First-principles data

## α-Al2O3 (R-3c), Mg on Al's site next to interstitial H, charge +2, C1 symmetry
HSE06 at r2SCAN's lattice results
H–O bond length at the defect: 0.991 Å
H...O separation between the hydrogen of the defect and the closest acceptor it points towards: 1.698 Å